Simulation summary

When cubic Cu4TiSe4 (P-43m) is calculated with DD-r2SCANH with spin-orbit coupling, the lowest direct band-to-band transition energy minus band gap in DD-r2SCANH is 0.11 eV.